| formula | space group | theory | remark | result |
|---|---|---|---|---|
| Zn₂CuO₃ | I4/mmm, #139 | r²SCAN+D3(BJ) | doubtful | electronic density of states near the Fermi level (within about 0.2 eV) 0.167 states/eV per atom |
| AlRu₂W | Fm3̄m, #225 | DFT (r2SCAN) | - | electronic density of states near the Fermi level (within about 0.2 eV) 1.206 states/eV per atom; ⟨vF⟩ 2.348 10⁵ m/s |
| B2 CaPd | - | DFT-PBEsol | - | electronic density of states near the Fermi level (within about 0.2 eV) 0.400 states/eV per atom; directionally averaged bare plasma frequency 4.747 eV; direction-averaged ρλ 16.35 10⁻¹⁶ Ω m² |
| α-Ti | P6₃/mmc, #194 | revPBE | - | electronic density of states near the Fermi level (within about 0.2 eV) 1.040 states/eV per atom; ⟨vF⟩ 2.827 10⁵ m/s |